First-principles data

Task: estimate the DFT-r2SCAN result for Hf4AlN3 in P63/mmc.
Answer: hyperbolic bandwidth 0.00 eV, C*_ab 5, CIE 1976 lightness (L*) 84.2, a* value -4, colour coordinate b* 3 and lowest plasma energy ħω_p over all polarisations 2.91 eV

Task: estimate the DFT-r2SCAN result for C14 Laves phase Fe2Ta.
Answer: magnetic moment 1.44 μ_B/atom

Task: estimate the DFT-r2SCAN result for In3AuZr4 in P4/mmm.
Answer: ρ × λ 16.0 10⁻¹⁶ Ω m², minimum ρλ over the transport axes 12.6 10⁻¹⁶ Ω m², ρ_0λ along the worst transport axis 34.5 10⁻¹⁶ Ω m² and net transport spin polarization along the majority-spin direction 0.00 %

Q: What does DFT-r2SCAN give for Ga4CaSrO8 in Imm2?
A: The compression modulus is 92 GPa.

Q: What does strained cells' levels (r2SCAN, without spin-orbit coupling) give for ordered Bi2Te1.5S1.5 in R3m (temperature: 600, bands: hse06, carriers: holes, doping: 19)?
A: The DP constant for holes is 5.1 eV.

Q: What does DFT-r2SCAN give for the (12-32) surface of PrGaO3 in R-3c?
A: The surface energy γ is 1.33 J/m².

Task: estimate the phonons alone in r2SCAN, at 300 K result for Ti2HfP in Cmcm.
Answer: electron MFP at 300 K from r²SCAN 4.9 nm

Task: estimate the a learned potential, Reuss's bound at 300 K, on a structure that the potential relaxed and DFT didn't result for Ti4GaN3 in P63/mmc.
Answer: K_R (300 K, MLIP) 205.8 GPa

Task: estimate the DFT-HSE06 result for Sn2Hg3Ag4Se9 in P1.
Answer: HSE06 Fermi surface complexity factor for electrons 0.9, minimum eigenvalue of the electron effective mass tensor at the HSE06 level 0.15 mₑ, largest principal electron effective mass (HSE06) 0.20 mₑ, smallest HSE06-calculated vertical energy difference between the electron band and the next band near the CB edge 0.99 eV, assured N_v*K* for electrons (HSE06) 0.9 and assured electron density-of-states effective mass (HSE06) 0.16 mₑ

Q: What does DFT-HSE06 give for chalcopyrite cadmium germanium diphosphide?
A: The κ_ph(300 K) along a from HSE06 Boltzmann transport calculations is 15.59 W/m-K, the b-axis lattice thermal conductivity at 300 K (HSE06, phonon BTE) is 15.59 W/m-K, the component of the lattice thermal conductivity tensor along c at 300 K (DFT-HSE06, BTE) is 15.59 W/m-K, the κ-weighted median phonon MFP (HSE06, BTE, 300 K) is 380.6 nm, the average isotopically pure lattice thermal conductivity at 300 K (BTE, HSE06) is 16.17 W/m-K and the proportion of heat-carrying phonon scattering due to 4-phonon interactions at 300 K (Peierls-Boltzmann equation, HSE06 hybrid functional) is 10.4 %.
As measured, CdGeP2 (I-42d) has a thermal conductivity of 11 W/(m K) (chalcopyrite, 300 K).

Task: estimate the Boltzmann equation in r2SCAN result for Nb2SrBa3O9 in P63/m.
Answer: mean relative phonon linewidth at 300 K (BTE, r2SCAN) 9.67 %

Q: What does r2SCAN, with independent particles give for monoclinic niobium(IV) telluride (gap: HSE06)?
A: The absorber thickness for OD = 3 at λ = 193 nm is 59 nm, the Re(ñ) of the film at 193 nm is 1.52 and the film k at 193 nm is 1.83.

Task: estimate the r2SCAN+U result for Fe11O12 in P-1.
Answer: magnetic moment 0.00 μ_B/atom

Q: What does DFT-HSE06 give for Na2EuGeS4 in I-42m?
A: The calculated minimum direct energy gap is 2.60 eV.

Task: estimate the r2SCAN, of the electrons alone, at long wavelengths result for ZrCaSi2O7 in C2.
Answer: optical birefringence 0.047 and index of refraction (n) 1.782
Experiment gives it a refractive index of 1.736 (gittinsite, at 589 nm).

Q: What does DFT-HSE06 give for N-niobia?
A: The formation energy from the elements is -2.75 eV/atom.
Experiment gives Nb2O5 (phase not stated) a formation enthalpy of -455.2 kcal/mol (298 K, combustion calorimetry).